* pristine (0001) face of beta-Si3N4, band of the rock of CH3 bonded to C (mixed with the rock of CH3 bonded to N; rock of CH2 bonded to C and N; the 2nd highest in wavenumber of 3 such; 3 modes per cell) at the reacting site after the step Hf(NEtMe)4 → Hf(NEtMe)3* + NEtMe*, cell area 1.5 nm²: r²SCAN+rVV10 (remark: not checked against measurements; the product may have lower forms) IR intensity per cell with the field normal to the surface 2.0 km/mol
* cleavage of the Sn-N bond by aqueous F⁻ in the SnF3-NHSn(OH)3 cluster model of an oxidized Sn nitride surface, 3 additional explicit waters, etchant concentration 1 mol/L, via initial coordination of the entering group to the metal: ωB97M-V/C-PCM//B3LYP-D4 (remark: this method missed its lab check; includes the metal's uptake of water; the metal may hold too few waters; forms with a further bridge, which can be much lower, were left out) Gibbs energy change ΔG for forming the prereaction complex from the separated reactants at 25 °C -191.7 kJ mol⁻¹, Gibbs energy of activation Δ‡G for TS1 measured from the isolated reactants (formation of the Sn-F bond, 25 °C) -153.2 kJ mol⁻¹, ΔG(separated reactants → intermediate) at 25 °C, with the bond still intact and a new ligand other than water on the metal -236.9 kJ mol⁻¹, Gibbs energy of the second transition state relative to the separated reactants, Sn–O forms and Sn–N breaks, 25 °C -131.3 kJ mol⁻¹, G_rel of the product complex (25 °C, reference: infinitely separated reactants) -231.4 kJ mol⁻¹
* ordered Ga0.875Al0.125As (#216), gallium-site carbon (CGa), chemically ordered alloy, 4a site, 4 As neighbors, mean bond length 2.46 Å: DD-RSH-CAM (remark: spin-orbit coupling matters here, and is left out; this method missed its lab check) transition level ε(+/0) measured from the VBM 1.14 eV, transition level ε(+/0) measured down from the CBM 0.57 eV, transition level ε(0/-) measured from the VBM 1.46 eV, transition level ε(0/-) measured down from the CBM 0.25 eV
* Si0.5Ge0.5(100), OH-terminated Si and H-terminated Ge in each dimer, on alternate sides of the row, etch step (*GeH)(*Si)2Si(OH) + HBr(g) → (*GeH)(*Si)SiBr(OH) + *SiH (HBr breaking the Si-Si back bond), initial-state d(Si–O) = 1.66 Å, d(Si–Si) = 2.35, 2.37 Å, d(Si–Ge) = 2.47 Å, 1.22 nm² surface cell: transition-state theory on rev-vdW-DF2//r²SCAN+rVV10 (remark: r2SCAN+rVV10 missed its lab check on barriers; a lower path may exist; one random arrangement of the alloy; other bonds change too) log10 of the rate per empty site in s⁻¹ for gas-phase reactant at 1 Torr crossing the barrier at 25 °C -12.1, log10 of the rate per empty site in s⁻¹ for gas-phase reactant at 1 Torr crossing the barrier at 250 °C -5.7, log10 of the rate per empty site in s⁻¹ for gas-phase reactant at 1 Torr crossing the barrier at 600 °C -2.2, log10 k (k in s⁻¹) at 25 °C, starting from the adsorbed state -8.6, log10 k (k in s⁻¹) at 250 °C, starting from the adsorbed state 0.5, log10 k (k in s⁻¹) at 600 °C, starting from the adsorbed state 5.4
* wurtzite aluminum nitride (#186), pair made of aluminum-site calcium and aluminum-site scandium (CaAl–ScAl), charge +1, spin 1, about Cs symmetry, nucleus: Ca with 5 N at 2.18 to 2.75 Å, part of the defect, 2.22 Å from the atom with the most spin: PBEsol on HSE06 geometries quadrupole coupling constant e²qQ/h of ⁴³Ca -2.56 MHz, net spin within the atom's Voronoi cell 0.090 electrons
* a-InGaZnO4 terminated by OH at an areal density of 6.9 nm⁻², band of the bend of OH bonded to two Zn (mixed with the bend of OH bonded to Al and In; bend of OH bonded to Ga; the higher in wavenumber of 2 such; one mode per cell) at the reacting site before the step O-AlCl2* + H2O → O-AlCl(OH)* + HCl (earlier: AlCl3 monomer binds at O-H and loses Cl as HCl), cell area 1.2 nm²: r²SCAN+rVV10 (remark: such values missed their lab check in r2SCAN+rVV10; one small patch, and a learned potential made the glass) wave number (harmonic) 871 cm^-1, harmonic frequency of the deuterated isotopologue (D replacing H) 638 cm^-1
* reaction 19/16 Mo5Si3(s) + MoF5(g) → 37/16 Mo3Si(s) + 5/4 SiF4(g): optB88-vdW//rev-vdW-DF2 (remark: this method missed its lab check, putting depositions too far uphill) electronic reaction energy ΔEr -4.86 eV, ΔG_rxn (200 °C, each gas at 1 bar) -4.71 eV, ΔG_rxn (300 °C, each gas at 1 bar) -4.69 eV, ΔG_rxn (400 °C, each gas at 1 bar) -4.66 eV
* gaseous SbH2(OSiMe3), name: dihydrido(trimethylsiloxo)antimony: binary-encounter-Bethe (BEB) theory on Hartree-Fock orbitals with an ωB97M-V threshold (remark: not checked against measurements) Maxwellian-averaged ionization rate coefficient at an electron temperature of 2 eV 4.1e-16 m³/s, Maxwellian-averaged ionization rate coefficient at an electron temperature of 3 eV 3.4e-15 m³/s, Maxwellian-averaged ionization rate coefficient at an electron temperature of 5 eV 2.3e-14 m³/s, Maxwellian-averaged ionization rate coefficient at an electron temperature of 10 eV 1.2e-13 m³/s
* the product complex of the gas-phase ligand exchange MoCl5 + Al(C2H5)3 → Mo(C2H5)Cl4 + Al(C2H5)2Cl, doublet: ωB97X-D3(BJ) Al–Cl separation for the bond created by the reaction 2.26 angstrom, MBO of the Al–Cl bond that forms in the reaction 0.66
* uncovered rutile GeO2(110) surface, recoil ejection of Ge from the surface, Ge sitting 1.09 Å below the top atom, 6-fold coordinated to substrate O, kicked straight out along the normal, lateral cell area 1.07 nm², 0 K: r²SCAN molecular dynamics (remark: not checked against measurements) estimated outward kinetic energy of the ejected GeO2 after a recoil of 9.551 eV 0.47 eV, estimated outward kinetic energy of the ejected GeO2 after a recoil of 13.39 eV 3.54 eV, estimated outward kinetic energy of the ejected GeO2 after a recoil of 22.31 eV 11.28 eV
* ordered Hf0.5Zr0.5O2 (#7), pair made of hafnium-site tungsten and an oxygen vacancy (WHf–VO), polar orthorhombic phase, Hf and Zr in alternate (001) planes, charge 0, spin 1, on the O site with 2 Hf and 2 Zr at a mean 2.19 Å, about C1 symmetry, nucleus: Zr with 6 O at 2.04 to 2.36 Å, 3.3 Å from the atom with the most spin: r²SCAN on HSE06 geometries (remark: not checked against measurements) quadrupole interaction constant eQV_zz/h for zirconium-91 -24.9 MHz
* bare Ta(110), F atom (in FS; bonded to S) of reacted SF6 (split into FS (on Ta) and 5 × F (on Ta)), coverage 0.81 per nm²: PBEsol ΔSCF on r²SCAN+rVV10 geometries (remark: its lab check passed, but had no case like this; other products may be lower) F 1s core-level binding energy relative to EF (calibrated against one experimental peak) 683.58 eV
* WSe2 (tungsten diselenide), Se recoil, 2H polytype, bonded to 3 W, 150-atom supercell at 0 K, r2SCAN+rVV10 lattice, recoil along [-1 0.24 0.76 0.03], 38° off a bond direction, passing 1.0 Å from the Se atom 3.1 Å ahead: r²SCAN molecular dynamics (remark: not checked against measurements) excess energy of the relaxed damaged cell over the undamaged cell following a recoil of 27.1 eV 6.87 eV, excess energy of the relaxed damaged cell over the undamaged cell following a recoil of 29.7 eV 6.86 eV
* bare Ni(111) surface, ordered monolayer of the phosphonic acid C6H7O3P (R-PO(OH)2 → RPO3* + H2, R = phenyl), surface density 3.21 molecules per nm², 1 in each cell: rev-vdW-DF2 (remark: this kind of calculation missed its lab check; such tilts were far too large) angle between the chain axis and the surface normal 10 deg
* ferroelectric Pca2_1 Hf0.5Zr0.5O2(001) film sandwiched between Ti-terminated TiN(111) electrodes under short-circuit conditions, 8 cation planes thick, ordered alloy, rock-salt TiN strained to fit the film, single domain, polarization counted from cubic fluorite, with Sn in place of all the outermost cations at its top interface: PBEsol with a finer k-mesh on r²SCAN+rVV10 geometries (remark: not checked against measurements; an interface reacted) net energy change on reversing the polarization from down to up -1.02 J/m²
* Rh(hfac)(CO)2 + SiH2Cl2 → Rh(SiH2Cl)(hfac)Cl(CO)2 (gas phase, oxidative addition), hfac: hexafluoroacetylacetonate: PW6B95-D3(BJ)//ωB97X-D3(BJ) (remark: the same calculation in ωB97M-V missed its lab check on activation energies) enthalpy of activation at 298 K (singlet pathway, from separated reactants) 89.9 kJ mol⁻¹